First-principles data

Formula & Space group & Method & Electron effective mass m* [m0] \\
\hline
PtTa2P3F3 & Cm & PBE+D3(BJ) & 0.52 \\